rhombohedral bismuth(III) telluride (R-3m), uniaxially strained by +1.6% along [0001] | r²SCAN | directional harmonic mean hole mass ⟨1/mh*⟩⁻¹: 0.214 m0 [experimental value: unstrained Bi2Te3 (R-3m): hole mass 0.2 m_e (300 K)]
InGaAl5P7 (R3m) | HSE06 | calculated band gap: 1.8 eV